crystal & symmetry & case & functional & lattice thermal conductivity in its best direction at 300 K by the Boltzmann equation in r2SCAN [W/(m K)] & mean lattice thermal conductivity with one isotope of each element at 300 K by the Boltzmann equation in r2SCAN [W/(m K)] & share of the heat-carrying phonons' scattering that is by four-phonon collisions at 300 K by the Boltzmann equation in r2SCAN [%] & free path beyond which half of the heat is carried at 300 K by the Boltzmann equation in r2SCAN [nm] & lattice thermal conductivity along a at 300 K by the Boltzmann equation in r2SCAN [W/(m K)] & lattice thermal conductivity along b at 300 K by the Boltzmann equation in r2SCAN [W/(m K)] & experimental value \\
\hline
α-AlF3 & R-3c, rhombohedral & temperature: 300 & r2SCAN & 25.52 & 20.65 & 7.0 & 12.6 & 18.22 & 18.22 & AlF3 (phase not stated): thermal conductivity = 0.31 W/(m K) (cross-plane, 0.194-0.544 um film on sapphire) \\